1. La2Ni2GeSi (P4mm), Ga substituting for Si, 1 in 4: DFT (r2SCAN) lattice parameter a 4.221 Å, cell parameter along the c axis 6.977 Å, mean distance between the dopant and its 4 nearest neighbours 2.495 Å, relative variation of the volume per atom 0.832 %
2. monoclinic Pb<sub>4</sub>Cd<sub>3</sub>SnSe<sub>8</sub> (Pm), neutral Cd monovacancy (V<sub>Cd</sub>) (site 3 of 3), 32-atom supercell: DFT (r2SCAN) average outward displacement of the defect's nearest neighbors 0.240 Å, largest atomic shift in the host crystal 0.451 Å
3. tetragonal Rh<sub>5</sub>Al (P4/mmm): r2SCAN+SOC (remark: doubtful: it includes the strain energy of another functional's geometry) enthalpy of formation -0.3 eV per atom
4. tetragonal LaMo<sub>2</sub>Si<sub>2</sub>C (P4/mmm): OFR2 enthalpy of formation -0.5 eV per atom
5. OsK₂RbO₄ (No. 119), (100) slab, 6.3 Å thick film: hybrid DFT (HSE06) ionization potential 4.0 eV
6. trigonal NiIn<sub>6</sub>Bi<sub>2</sub> (P31m), neutral interstitial Bi (Bi<sub>i</sub>), pure-element reservoirs, 27-atom supercell: AM05 (remark: doubtful: it includes the strain energy of another functional's geometry) formation enthalpy 0.3 eV
7. tetragonal KAuC<sub>2</sub> (P4/mmm), (110)-oriented surface, slab thickness = 9.0 Å: hybrid DFT (HSE06) calculated direct band gap 2.911 eV
8. tetragonal Ti<sub>4</sub>O<sub>5</sub> (I4/m), Pb replacing Ti (Pb<sub>Ti</sub>), substitution level 1/16: WC (remark: doubtful: it includes the strain energy of another functional's geometry) ΔE<sub>sub</sub> 6.9 eV
9. trigonal Sn<sub>3</sub>Ge<sub>4</sub>C (P3m1), neutral C monovacancy (V<sub>C</sub>), pure-element reservoirs, 32-atom supercell: DFT (LDA) (remark: doubtful: it includes the strain energy of another functional's geometry) formation enthalpy -2.4 eV
10. monoclinic Al<sub>6</sub>PAs<sub>5</sub> (C2): MACE-MPA-0 (machine-learned potential) elastic-constant Debye temperature T<sub>D</sub> 385.1 K
11. TaNbAgS<sub>4</sub>, neutral Ag-on-Nb antisite (Ag<sub>Nb</sub>) in a sheet, 28-atom supercell: optB86b-vdW density of states within about 0.4 eV of the Fermi energy 0.453 states/eV per atom
12. trigonal MnIr<sub>3</sub>Al<sub>2</sub> (P-3m1): DFT (r2SCAN) net magnetic moment μ 0.7 μB per atom
13. monoclinic Pb<sub>4</sub>CdSe<sub>2</sub>Te<sub>3</sub> (Cm): DFT (PBEsol) lattice parameter a 7.628 Å, unit-cell parameter b 4.399 Å, cell parameter along the c axis 18.05 Å
14. SiSn (P-3m1): DFT (PBEsol) volume 27 Å^3/atom
15. trigonal Ta<sub>2</sub>W (P-3m1), (0001)-oriented surface, slab thickness = 8.5 Å: TM work function Φ 3.9 eV
16. tetragonal InCu<sub>5</sub>Ga<sub>2</sub> (I4/mmm): mBEEF (remark: doubtful: it includes the strain energy of another functional's geometry) alloy formation enthalpy from the Pm-3m parent compounds In<sub>3</sub>Ga and Cu<sub>3</sub>Ga 88.42 meV atom⁻¹
17. rhombohedral MnFeNi<sub>2</sub> (R3m): DFT (r2SCAN) (remark: doubtful) C<sub>44</sub> 67.13 GPa, ν<sub>H</sub> 0.322, longitudinal wave velocity of the polycrystalline aggregate 5.624 km/s, polycrystalline transverse sound velocity 2.883 km/s, elastic-constant Debye temperature T<sub>D</sub> 422.4 K
18. hexagonal WMo<sub>2</sub>Ru<sub>3</sub> (P-6m2), neutral Mo-on-W antisite (Mo<sub>W</sub>), 54-atom supercell: DFT (PBEsol) density of states within about 0.4 eV of the Fermi energy 0.909 states/eV per atom
19. orthorhombic CaRuGa<sub>2</sub> (Pnma): DFT (PBEsol) volume 18 Å^3/atom
20. rhombohedral Sb<sub>2</sub>S<sub>2</sub>Te (R-3m), freestanding sheet, 3L: r2SCAN+D4 electron affinity (EA) 4.9 eV
21. monoclinic Pt<sub>2</sub>Al<sub>3</sub> (C2/m): mTASK density of states within about 0.4 eV of the Fermi energy 0.161 states/eV per atom
22. tetragonal MgNi<sub>2</sub>In (P4/mmm), Li replacing Mg (Li<sub>Mg</sub>), substitution level 1/8: r2SCAN+SOC density of states within about 0.4 eV of the Fermi energy 0.505 states/eV per atom
23. CsScCdBr6 (P312), neutral Br vacancy, 27-atom cell: DFT (r2SCAN) total spin magnetic moment of the cell 1 μ_B, maximum local spin moment 0.308 μ_B
24. cubic Fr<sub>2</sub>NaAsBr<sub>6</sub> (Fm-3m), (110)-oriented surface, slab thickness = 11.7 Å: hybrid DFT (HSE06) calculated direct band gap 3.127 eV
25. Ba3Ag5, (110) film, about 9 Å thick, with Sr for the outermost Ba: DFT (PBEsol) density of states within about 0.2 eV of the Fermi energy 0.531 states/eV per atom
26. tetragonal Ti<sub>2</sub>TaAg<sub>3</sub>Al<sub>6</sub> (I4mm): DFT (PBEsol) density of states within about 0.4 eV of the Fermi energy 0.637 states/eV per atom
27. tetragonal Li<sub>2</sub>Cu<sub>2</sub>TiS<sub>4</sub> (I-42m), (001)-oriented surface, slab thickness = 11.2 Å: DFT (PBEsol) ionization potential 3.8 eV
28. tetragonal DyAgSb<sub>2</sub> (P4/nmm), (100)-oriented surface, slab thickness = 4.3 Å: DFT (PBEsol) density of states within about 0.2 eV of the Fermi energy 2.112 states/eV per atom, electron spin polarization in an energy window around E<sub>F</sub> -75.48 %, maximum local spin moment 4.563 μ_B
29. orthorhombic PtGeS (Pca2<sub>1</sub>): N12-SX calculated band gap 1.7 eV
30. CoCl3 (P-31m), sheet, 3 layers: hybrid DFT (HSE06) calculated band gap 3.4 eV
31. tetragonal Mn<sub>3</sub>Co<sub>7</sub> (P4/mmm): PET-OMat-S (machine-learned potential) (remark: not the ground state) bulk modulus 131 GPa
32. cubic AuBiAs (P2<sub>1</sub>3), neutral interstitial Bi (Bi<sub>i</sub>), pure-element reservoirs, 24-atom supercell: r2SCAN+D3(BJ)-ATM (remark: doubtful: it includes the strain energy of another functional's geometry) formation enthalpy 2.5 eV